First-principles data

When orthorhombic Mn8FeCoPt6 (Fmmm) is calculated with DFT-PBEsol (remark: not the ground state), the mean distance from Co to its 14 nearest neighbours is 2.757 Å.